DFT results

Crystal & System & Method & Remark & Result \\
\hline
bare Ru(0001) slab & Cl atom (in Cl3Si; bonded to Si, and to Ru of the surface; one of 2 alike) of reacted SiCl4 (split into Cl3Si (on Ru) and Cl (on Ru)), adsorbed at an areal density of 0.99/nm² & r²SCAN+rVV10 & other products may be lower & chlorine–silicon bond length 2.18 Å; d(Cl–Ru_surf) 2.52 Å; height z (z = 0 at the top heavy atom of the adsorbate-free surface) 2.5 Å \\
amorphous SiO$_{2}$ bearing 4.1 OH groups per square nanometer & Cl atom (in Cl4HOSi2; bonded to Si; one of 4 alike) of the adsorbed product of the step O-Si(SiCl3)Cl2* + H2O → O-Si(SiCl3)Cl(OH)* + HCl (earlier: Si2Cl6 binds at O-H and loses Cl as HCl; SiCl3 = trichlorosilyl), adsorbed at an areal density of 0.69/nm² & r²SCAN+rVV10 & one small patch, and a learned potential made the glass; the surface is metastable, as it has a lower form; the product may have lower forms & chlorine–silicon bond length 2.03 Å; height z (z = 0 at the top heavy atom of the adsorbate-free surface) 1.0 Å \\
amorphous InGaZnO$_{4}$ bearing 6.9 OH groups per square nanometer & Cl atom (in ClHSi; bonded to Si; accepting an H bond from O) of the adsorbed product of the step O-H* + O-SiHCl2* → (O)2SiHCl* + HCl (earlier: SiHCl3 binds at O-H and loses Cl as HCl), adsorbed at an areal density of 0.86/nm² & r²SCAN+rVV10 & one small patch, and a learned potential made the glass; the surface is metastable, as it has a lower form; the product may have lower forms & chlorine–silicon bond length 2.12 Å; H···acceptor distance of the hydrogen bond accepted from O 2.46 Å; height z (z = 0 at the top heavy atom of the adsorbate-free surface) -0.4 Å \\
α-Al$_{2}$O$_{3}$ (0001) (hydroxylated, bridging OH: 15.3 nm⁻²) & Cl atom (bonded to Si; accepting 2 H bonds from O; one of 2 alike) of intact adsorbed SiH2Cl2, adsorbed at an areal density of 0.73/nm² & r²SCAN+rVV10 & a bond of the surface opens & chlorine–silicon bond length 2.30 Å; shortest accepted hydrogen-bond distance r(H···A) with O as donor 2.15 Å; height z (z = 0 at the top heavy atom of the adsorbate-free surface) 2.7 Å \\
Si(100)-(2×1), with one H on each dimer atom & Cl atom (bonded to Si of the surface) of reacted PCl3 (split into Cl2P (on Si) and Cl (on Si)), coverage 0.85 per nm² & r²SCAN+rVV10 & other products may be lower & d(Cl–Si_surf) 2.07 Å; height z (z = 0 at the top heavy atom of the adsorbate-free surface) 1.6 Å \\